r2SCAN run on hole-induced peroxide defect (self-trapped holes, net charge +2) in underdense amorphous InGaZnO₄ (5.24 g/cm³), on atoms within a few Å of an O site at the top of the valence band, originally bonded to Ga at 1.88 Å, Zn at 1.90 Å, In at 2.06 Å, Fermi level at the conduction band minimum, against the perfect film (remark: a learned potential made the glass; not checked against measurements, and a related check on crystals missed; one site in one model; the holes would rather be in the valence band) finished: E_f (q = +2) = 2.87 eV
optB88-vdW//rev-vdW-DF2 run on H adatom on Mo(110) already carrying 6.2 Br atoms/nm², 1.12 nm² cell (remark: the same calculation in rev-vdW-DF2 missed its lab check on clean surfaces) finished: formation energy E_f with respect to gaseous H₂ = -0.58 eV, change in adsorbate binding energy from the clean surface (positive = weakened, negative = strengthened) = 0.09 eV
DD-PBE0 run on interstitially incorporated N₂ molecule in amorphous indium-zinc oxide (In:Zn molar ratio of 1:1), at a site beside a void where it rests at charge 0 as an N2 molecule, with N bonded to In at 2.41 Å, and N bonded to no metal, Fermi level at the conduction band minimum, against N2 gas (remark: a learned potential made the glass; not checked against measurements; without dispersion; one site in one model) finished: E_f (q = 0) = 1.52 eV
optB88-vdW//rev-vdW-DF2 run on Cu(vtms) adsorbed on Al-terminated θ-CuAl2(001), vtms: vinyltrimethylsilane, SiC5H12 (remark: the same calculation in rev-vdW-DF2 missed its lab check) finished: ΔE_form (ref. Cu(s), CH₄(g), SiH₄(g), H₂(g)) = 2.16 eV